DFT results

## SrAl2Te4 (I422)
GGA-PBEsol results
lowest Γ-point phonon frequency excluding acoustic modes (imaginary reported as negative): 37.16 cm⁻¹
direction-averaged optical dielectric constant: 8.062
isotropically averaged refractive index n(λ → ∞): 2.839

## AuIn4Pd (P4/mmm, #123)
HSE results
calculated band gap E_g: 0.00 eV

## MgZr2Rh (P4mm)
LAK results
mean atomic volume: 20.5 A^3/atom

## TaW5 (Cmmm), -3.6% uniaxial strain along [001], other dimensions held
r²SCAN results
near-Fermi-level density of states (DOS, window half-width ≈ 0.2 eV): 0.332 states/eV per atom
E_strain: 34.09 meV/atom
uniaxial stress (tension positive): -19.63 GPa